Within rev-vdW-DF2, the band of the symmetric C-H stretch of CH3 bonded to Si (the higher in wavenumber of 2 such; 2 modes per cell) at the reacting site after the step O-H* + HfCl4 → O-HfCl3* + HCl on α-cristobalite SiO2(101) with 2.4 OSiMe3 and 2.4 OH per nm² (1.6 nm² cell) (remark: such values missed their lab check in r2SCAN+rVV10; one of several forms of this termination; the product may have lower forms) is found to have an intensity-weighted mean harmonic frequency of 2941 cm-1.